Crystal & Space group & System & Functional & Result & expt. \\
\hline
PbMn13SeS13 & P1 & - & HSE06 & largest atomic moment 4.45 μB; magnetisation 0.00 T; lead of parallel spins over the best other order -55 meV per magnetic atom & - \\
tetragonal Cr$_{2}$B (310) surface & - & spin-paired calculation & r2SCAN & work function 4.66 eV & Cr2B (phase not stated): work function 2.46 eV (thermionic emission) \\
Ni$_{21}$Mo$_{2}$B$_{7}$ (110) surface & Fm$\bar{3}$m & - & r2SCAN & surface energy 2.51 J/m² & - \\
AcS & Fm$\bar{3}$m & - & RPA on RPBE's orbitals, for r2SCAN+rVV10's lowest face & surface energy by the RPA 0.75 J/m² & - \\
TiPb$_{2}$O$_{2}$F$_{4}$ & Aea2 & - & r2SCAN & magnetic moment 0.00 μB per atom & - \\
Fe$_{4}$BP$_{2}$ & I4/mcm & compare: mixture & RPBE against the same mixture relaxed again & energy in RPBE above the mixture of its competing phases 137 meV per atom & - \\
Hf$_{2}$ZnSrO$_{6}$ (0001) surface & R$\bar{3}$ & - & the study of adsorption in HSE06 (starting from r2SCAN's structures) & adsorption energy of F by HSE06 2.50 eV & - \\
B$_{2}$PoF$_{6}$ & P3$_{1}$ & - & r2SCAN+rVV10 & magnetic moment 0.00 μB per atom & - \\